Calculated properties

[HSE06 ΔSCF on r²SCAN+rVV10 geometries] clean p(2×2)-reconstructed Si0.5Ge0.5(100) surface with asymmetric dimers, W atom (in F5W; bonded to 5 F, and to 2 Ge of the surface) of reacted WF6 (split into F5W (on Ge and Si) and F (on Si)), surface coverage 0.82 nm⁻² (remark: its lab check passed, but had no case like this; one random arrangement of the alloy; its calibration, in a metal, may not carry over; other products may be lower; less sure, as electrons probably drifted into a level that the hole pulls down; less sure for a transition metal in a compound): BE(W 4f7/2) relative to E_vac of the surface prior to adsorption (single-line experimental calibration) = 39.89 eV
[rev-vdW-DF2] Al(N(CH3)2)3 adsorbed on Al/Ni-terminated NiAl(110) precovered with 12.2 Al per nm², 1.64 nm² cell: work-function difference between the surface with and without the adsorbate = -0.70 eV, wavenumber of the stiffest harmonic adsorbate mode = 3012 1/cm
[rev-vdW-DF2] bare w-ZnO(10-10), ordered monolayer of the carboxylic acid C11H5F17O2 (R-COOH → RCOO* + H*, R = 1H,1H,2H,2H-perfluorodecyl, H* on a surface anion), coverage 2.98 molecules nm⁻², 1 per surface cell (remark: this kind of calculation missed its lab check; such tilts were far too large): angle between the chain axis and the surface normal = 40 °
[r2SCAN meta-GGA] silicon (Si), complex of B on a lattice site and Te on a lattice site (B_Si–Te_Si), net magnetization 0 μB (q = +1), 1 μB (q = 0) (remark: depends on the cell's size; such barriers missed their lab check, and real ones can be far lower): classical e⁻ capture barrier (CCD curve crossing, q_initial = +1) = 0.08 eV, Marcus barrier height for electron trapping at the defect with charge +1 = 0.05 eV
[PBEsol on HSE06 geometries] baddeleyite-type hafnia, complex of Ba incorporated on the Hf sublattice and S incorporated on the O sublattice (Ba_Hf–S_O), charge +1, spin 1/2, on the O site with 3 Hf at a mean 2.08 Å, about C1 symmetry, nucleus: Hf with 7 O at 2.09 to 2.27 Å and 1 S at 2.54 Å, 2.54 Å from the atom with the most spin (remark: this charge is never the stable one; the isotropic part lacks core polarization): isotropic hyperfine coupling constant of ¹⁷⁷Hf = -5.29 MHz, ¹⁷⁷Hf dipolar HFC A_dip (A∥ = A_iso + 2A_dip) = 0.30 MHz
[HSE06 hybrid DFT] aluminum nitride (AlN), Ag incorporated on the Al sublattice (Ag_Al), charge 0, spin 1, about C1 symmetry, nucleus: N with 3 Al at 1.88 Å and 1 Ag at 2.17 Å, 3.42 Å from the atom with the most spin: p-projected spin magnetization within the atom's PAW sphere = 0.291 electrons
[r2SCAN meta-GGA] amorphous In-Ga mixed oxide with a molar In-to-Ga ratio of 1:1, 11 O atoms (those within 4 Å of the defect) at an O vacancy holding one H (charge -1; as H on metal; the missing O was bonded to 2 In and 1 Ga; nearest metals Ga at 1.9 Å, In at 2.3 Å, In at 2.5 Å, In at 3.6 Å and Ga at 3.7 Å) (remark: not checked against measurements; a learned potential made the glass; it may ionize in a larger cell; metals trap two of the electrons, and in HSE06 such forms are almost never as stable as charge +1; without the cell's charged background, about 0.2 eV higher per unit of positive charge): average initial-state O 1s BE shift vs. the same atoms in the defect-free cell = -0.10 eV
[rev-vdW-DF2] pristine W(110) slab, band of the bend of CH bonded to two C and Ru (the 2nd highest in wavenumber of 6 such; one mode per cell) at the reacting site after the step RuCp2 → Ru(C5H5)* + C5H5*, 1.1 nm² surface cell (remark: not checked against measurements; the product may have lower forms): integrated IR absorption intensity per cell, polarised along the surface normal = 0.0 km/mol
[r2SCAN meta-GGA] cubic carbon (C) in Fd-3m, #227, complex of Mg on a lattice site and a H interstitial defect (Mg_C–H_i), charge -1, Cs symmetry, local vibrational mode: the 2nd highest of 4, mostly of atoms other than the defect's H and Mg (remark: may depend on the cell's size and k-points): squared amplitude of the normalised mass-weighted eigenvector on a C atom 1.78 Å from the defect Mg, larger of 2 such values = 0.23, fraction of the mode's kinetic energy on a C atom 1.78 Å from the defect's Mg atom (smaller fraction of 2 such atoms) = 0.23, fractional contribution of a nearby carbon atom to the kinetic energy of the mode (greater of 2 such contributions) = 0.13, mode kinetic energy fraction on the smaller contributor of 2 nearby C atoms = 0.13
[PBEsol on HSE06+D3(BJ) geometries] amorphous SiO2 on monolayer MoS2, S vacancy (charge +1; spin moment 1 μB; 1.5 Å into the monolayer MoS2 from the interface; nearest its centre are S at 1.0 Å, Mo at 2.3 Å and S at 2.3 Å) in a stack (remark: atoms' shifts narrowly missed their lab check; one small model of the interface; includes a wider rearrangement of the stack; atoms move off their sites): S 2p ΔBE due to the defect (initial state, single atom, r = 1.0 Å from the defect centre) = 0.33 eV, Mo 3d ΔBE due to the defect (initial state, single atom, r = 2.3 Å from the defect centre) = 0.39 eV, S 2p ΔBE due to the defect (initial state, single atom, r = 2.3 Å from the defect centre) = 0.38 eV, Mo 3d ΔBE due to the defect (initial state, single atom, r = 2.4 Å from the defect centre) = 0.37 eV, S 2p ΔBE due to the defect (initial state, single atom, r = 2.5 Å from the defect centre) = 0.41 eV, S 2p ΔBE due to the defect (initial state, single atom, r = 3.2 Å from the defect centre) = 0.43 eV
[ωB97M-V/SMD//B3LYP-D4] Si-Si oxidation by H2SO5(aq) at SiH2-Si (edge of H-passivated Si10 cage, Si(100) cluster model), concerted oxidation pathway, 3 extra explicit waters, 1 mol L⁻¹ pre-associated etchant (remark: this method missed its lab check): relative Gibbs energy of the pre-reactive complex (25 °C, separated reactants as zero) = 31.9 kJ mol⁻¹, Gibbs energy of the transition state relative to the separated reactants (2 Si-O bonds form, Si-Si breaks, O-O breaks and 2 H transfers, 25 °C) = 142.8 kJ mol⁻¹, G(product complex) − G(separated reactants) at 25 °C = -443.4 kJ mol⁻¹
[ωB97M-V/SMD//B3LYP-D4] the aqueous oxidation of the Si-H bond of Si(OH)3-H by ClO⁻, 3 further explicit waters, etchant at 1 mol/L, multistep oxidation (remark: this method missed its lab check): relative Gibbs energy of the pre-reactive complex (25 °C, separated reactants as zero) = 10.2 kJ mol⁻¹, G(TS1) − G(separated reactants) for Si–O formation at 25 °C = 33.3 kJ mol⁻¹, ΔG_IM relative to the sum of the isolated reactants (adduct intermediate, T = 25 °C) = 30.1 kJ mol⁻¹, free energy of the second transition state with respect to the isolated reactants, H–O bond making, Si–H bond breaking and O–Cl bond breaking, 25 °C = 72.5 kJ mol⁻¹, G(product complex) − G(separated reactants) at 25 °C = -422.3 kJ mol⁻¹
[RPBE] fcc Cu Σ17(410)[001] STGB with a solute F atom, one segregated atom for every 0.79 nm² of boundary (remark: only its sign in r2SCAN was checked against measurements): Rice-Wang strengthening energy per solute atom (positive = strengthening, negative = embrittling), solute in its most stable site on either fracture surface = -1.62 eV
[r2SCAN meta-GGA] amorphous In-Ga-Zn oxide (In:Ga:Zn = 3:2:1), In atom (with a share of the trapped electrons; neighbours O at 2.13, 2.13 and 2.18 Å; nearest metal Zn at 3.04 Å; 1.7 Å from the defect) at an O vacancy (charge 0; the missing O was bonded to 2 In, 1 Ga and 1 Zn; nearest metals In at 1.7 Å, Ga at 1.8 Å, Zn at 2.2 Å, In at 2.4 Å and In at 3.4 Å) (remark: such values missed their lab check, which had only other elements; a learned potential made the glass): ¹¹⁵In C_Q = 386 MHz, asymmetry η_Q of the quadrupole coupling tensor = 0.14
[CCSD(T)//PBE0-D3(BJ)] the gas-phase reaction PtI3 → PtI2 + I (remark: not checked against measurements; spin-orbit coupling is treated only roughly; a large T1 diagnostic; the program warned about an electronic state): enthalpy of bond dissociation at 298 K = 131.3 kJ mol⁻¹
[PW6B95-D3(BJ)//ωB97X-D3(BJ)] gas-phase silylation Cu(acac)2 + SiHCl3 → Cu(SiCl3)(acac) + Hacac, Hacac: acetylacetone (enol), acac: acetylacetonate (remark: not checked against measurements): 298 K reaction enthalpy = 102.2 kJ mol⁻¹
[r2SCAN meta-GGA] amorphous In-Zn oxide (In:Zn = 5:1), O atom (bonded to 3 In and 1 Zn; 3.72 Å from the defect) at an O vacancy with one H 2.8 Å away (charge -1; as H on metal; the missing O was bonded to 3 In; the metals nearest to the vacant site are In at 1.5 Å, In at 1.9 Å, In at 2.3 Å, In at 2.8 Å and In at 3.4 Å) (remark: such values missed their lab check; a learned potential made the glass; metals trap two of the electrons, and in HSE06 such forms are almost never as stable as charge +1): nuclear quadrupole coupling constant C_Q of ¹⁷O = -2.19 MHz, asymmetry η_Q of the quadrupole coupling tensor = 0.56
[transition-state theory on PBEsol with r²SCAN+rVV10's prefactor] a single Mn adatom on Ru(0001) under 3% of biaxial tension (remark: not checked against measurements): surface-diffusion hop rate per path, lowest-barrier direction, 25 °C = 8.9e+07 s⁻¹, surface-diffusion hop rate per path, lowest-barrier direction, 100 °C = 7e+08 s⁻¹, surface-diffusion hop rate per path, lowest-barrier direction, 250 °C = 7.3e+09 s⁻¹, surface-diffusion hop rate per path, lowest-barrier direction, 400 °C = 2.7e+10 s⁻¹
[r2SCAN meta-GGA] O at an interstitial site in a-InGaZnO4, at a site where it rests at charge 0 as a peroxide ion, with O bonded to Ga at 2.00 Å, Zn at 2.28 Å, and O bonded to Ga at 1.93 Å, Zn at 2.14 Å, In at 2.43 Å (remark: a learned potential made the glass; not checked against measurements, and a related check on crystals missed; a single hole may be bound too weakly; one site in one model): (-/0) level's depth below the conduction band minimum = 0.90 eV, (2-/-) level's depth below the conduction band minimum = 0.88 eV, acceptor ionization energy (-/0) = 0.35 eV, (2-/-) level relative to the valence band maximum = 0.37 eV
[r²SCAN-D4/SMD//B3LYP-D4] aqueous oxidation of the Si-B bond of Si(OH)3-BH3⁻ (a cluster model of boron-doped silicon) by HO2⁻, 3 extra explicit H2O, [etchant] = 1 M, multistep oxidation, not the lowest path found (remark: this method missed its lab check; continuum solvation is poor at so high a charge): overall free-energy barrier ΔG‡ (25 °C, largest climb from the reactants or any earlier minimum) = 58.0 kJ mol⁻¹
[r²SCAN on r²SCAN+rVV10 geometries] a-Ta2O5, reaction Ta-O + CH3OH → Ta-OCH3 + H-O of one molecule with one Ta-O bond, for one 1.9 Å Ta–O bond chosen for its low-energy transition state, attacked Ta coordinated by 6 O, leaving O by 2 Ta, Ta–O–Ta angle 130° (remark: not checked against measurements; a learned potential made the glass; other bonds change too; the search is unsure in glasses with a metal): E(pre-reaction complex) − E(empty glass) − E(free molecule) = 0.16 eV
[r²SCAN+rVV10] clean β-Ga2O3(010) surface, C atom (in C2H5; bonded to 2 H and C, and to Ga of the surface) of reacted GaEt3 (split into C4H10Ga (on O) and C2H5 (on Ga)), surface coverage 0.73 nm⁻² (remark: the surface is metastable, as it has a lower form; other products may be lower): C–H bond length = 1.09 Å, carbon–carbon bond length = 1.53 Å, adsorbate–substrate bond distance d(C–Ga) = 1.96 Å, z − z(top heavy atom of the adsorbate-free surface) = 1.7 Å
[r2SCAN meta-GGA] cubic trimolybdenum silicide (Mo3Si) in Pm-3n, #223, migration of the Co interstitial (remark: not checked against measurements): 3D migration barrier = 0.79 eV, transition-state solution energy of Co, highest saddle, vs. elemental bulk Co = 5.52 eV
[PBE0-D3(BJ)//ωB97X-D3(BJ)] Ti(CH3)Cl3 + AlH(CH3)2 → TiHCl3 + Al(CH3)3 (gas-phase ligand exchange) (remark: not checked against measurements): enthalpy change at 298 K from the separated reactants to the singlet activated complex of step 1 of 2 = -15.4 kJ mol⁻¹